At the DFT-PBEsol level, SrRuO3 (Pnma) (+1.2% biaxial strain in the (100) plane) shows a DOS within ~0.4 eV of EF of 0.839 states/eV per atom, an E_strained − E_unstrained of 2.351 meV/atom and a mean in-plane stress (negative in compression) of 2.962 GPa. According to DFT-PBEsol, Au₃CuSn₄ (Pmma) (+2% strain applied along the [001] axis) has a DOS within ~0.4 eV of EF of 0.367 states/eV per atom. At the DFT-PBEsol level, CsW2N6 (Fd-3m) (on the lattice of CsW2O6) shows a DOS within ~0.4 eV of EF of 0.915 states/eV per atom. At the DFT (LDA) level, Cr₃SnO₈ (Pmmm) shows a DOS within ~0.4 eV of EF of 0.373 states/eV per atom, a spin polarization near EF of 96.44 % and a maximum spin magnetic moment on a single atom of 2.075 μB. At the DFT-r2SCAN level, W5Mo2N7 (P-6m2) (-2% uniaxial strain along [0001]) shows a DOS within ~0.4 eV of EF of 0.506 states/eV per atom, an E_strained − E_unstrained of 6.753 meV/atom and a uniaxial stress (+ tensile, − compressive) of -10.82 GPa. At the DFT-PBEsol level, Hf2ZrNbO8 (R3m) (remark: doubtful) shows a DOS within ~0.4 eV of EF of 0.325 states/eV per atom. According to DFT-PBE, Ta₂NS (Amm2) (+1.2% strain applied along the [010] axis) has a DOS within ~0.4 eV of EF of 0.435 states/eV per atom. At the DFT-PBEsol level, WIr₃O₈ (Cmmm) shows a DOS within ~0.4 eV of EF of 0.439 states/eV per atom. According to DFT-PBE, Pb5Ge7 (P3) (on the lattice of Sn5Ge7) has a DOS within ~0.4 eV of EF of 0.250 states/eV per atom. At the DFT-PBE level, MnS₂ (Pnma) shows a DOS within ~0.4 eV of EF of 0.367 states/eV per atom and a maximum spin magnetic moment on a single atom of 2.561 μB. When MnS2 (pyrite, Pa-3) is measured, the ordered moment is 5 μB (for Mn). At the DFT-PBEsol level, MoHf₂C₃ (P6₃mc) shows a DOS within ~0.4 eV of EF of 0.657 states/eV per atom. According to DFT-PBE, Mn₂AuGa (P4/mmm) has a DOS within ~0.4 eV of EF of 0.590 states/eV per atom and a maximum spin magnetic moment on a single atom of 3.408 μB. According to DFT-PBE, CoFePt₆ (I4/mmm) has a DOS within ~0.4 eV of EF of 1.151 states/eV per atom and a maximum spin magnetic moment on a single atom of 3.219 μB. According to DFT-PBE, Ru₄Ir₃ (P3m1) has a DOS within ~0.4 eV of EF of 0.878 states/eV per atom. At the DFT-PBEsol level, CoCu3Al8 (C2) shows a DOS within ~0.4 eV of EF of 0.382 states/eV per atom. At the DFT-PBEsol level, Re₃CuZn₄ (Im3̄m) (keeping the Mn₃CuZn₄ lattice) shows a DOS within ~0.4 eV of EF of 0.706 states/eV per atom. According to LDA (VWN), NbSi5C3Ge3 (P3m1) has a DOS within ~0.4 eV of EF of 0.307 states/eV per atom. According to DFT (LDA), Nb₂Mo₂Se₅Te₃ (Pm) (+0.8% strain applied along the [001] axis) has a DOS within ~0.4 eV of EF of 0.442 states/eV per atom. At the WC level, Co3S4 (Fd-3m) shows a DOS within ~0.4 eV of EF of 0.625 states/eV per atom. At the PBE+D3(BJ) level, Ti₄SSe₅Te₂ (Pm) shows a DOS within ~0.4 eV of EF of 0.594 states/eV per atom. At the DFT-PBEsol level, La₂Pd₄Ga₃Al₃ (P6/mmm) ((101̄0) biaxial strain, ε∥ = +2%, ε⊥ = 0) shows a DOS within ~0.4 eV of EF of 0.442 states/eV per atom, an E_strained − E_unstrained of 11.41 meV/atom and a mean in-plane stress (negative in compression) of 4.923 GPa. At the DFT-PBE level, FeCuIr4Se8 (F-43m) (remark: not the ground state) shows a DOS within ~0.4 eV of EF of 0.487 states/eV per atom, a spin polarization near EF of -15.44 % and a maximum spin magnetic moment on a single atom of 2.996 μB. According to DFT-PBE, MnFePtNi (P4mm) (remark: doubtful) has a DOS within ~0.4 eV of EF of 0.969 states/eV per atom and a maximum spin magnetic moment on a single atom of 3.563 μB. According to DFT-r2SCAN, Si₃C₂Ge (P3m1) has a DOS within ~0.4 eV of EF of 0.126 states/eV per atom.